When an O atom (bonded to 4 Zn; 2.98 Å from the defect) at an O vacancy holding two H (charge +2; as one H on metal and a hydroxyl; the missing O was bonded to 3 In and 1 Zn; nearest metals In at 2.0 Å, In at 2.3 Å, In at 2.4 Å, Zn at 2.4 Å and Zn at 3.0 Å) in glassy InGaZnO₄ is calculated with r²SCAN (remark: such values missed their lab check; a learned potential made the glass), the C_Q (e²qQ/h) of ¹⁷O is 3.55 MHz and the quadrupole asymmetry parameter η is 0.18.